- In2Pd5Ge [Pbam, #55], substitutional silicon impurity at the indium site, 1/8 substitution: r²SCAN lattice constant a 5.717 Å, lattice constant b 10.86 Å, lattice constant c 4.141 Å, mean distance from the doped site to its 10 nearest neighbours 2.686 Å, change in volume per atom -0.815 %